When TiWMoAl in F4̄3m is calculated with DFT-PBE, the calculated band gap E_g is 0.00 eV. As measured, unstrained K2PtBr4 (P4/mmm) has a highest zone-centre phonon of 232 cm⁻¹ (vibrational spectroscopy). We ran DFT-PBEsol on K₂PtBr₄ in P4/mmm (under biaxial strain of +2.4% in the (001) plane) (remark: without LO-TO splitting) and found that its highest optical phonon frequency at Γ is 232 1/cm.